DFT results

r2SCAN+rVV10 predicts that an I atom (no bond to the surface; accepting 3 H bonds from O) of reacted SiH2I2 (split into SiH2 (on O and Zr), I (on Zr) and I (with no bond to the surface)) on hydroxylated monoclinic ZrO<sub>2</sub>(-111) surface (4.5 bridging OH/nm²) (surface coverage 0.75 nm⁻²) (remark: other products may be lower) has a minimum H···A hydrogen-bond distance with this atom as acceptor A and O as donor of 2.36 Å and a vertical offset Δz from the highest non-H atom of the pre-adsorption surface of 2.5 Å.
r2SCAN+rVV10 predicts that an I atom (no bond to the surface; accepting 3 H bonds from O) of reacted SiI4 (split into I3Si (on O) and I (with no bond to the surface)) on amorphous Al<sub>2</sub>O<sub>3</sub> surface at a coverage of 7.2 OH per nm² (surface coverage 0.90 nm⁻²) (remark: one small patch, and a learned potential made the glass; the surface is metastable, as it has a lower form; other products may be lower) has a minimum H···A hydrogen-bond distance with this atom as acceptor A and O as donor of 2.31 Å and a vertical offset Δz from the highest non-H atom of the pre-adsorption surface of 0.6 Å.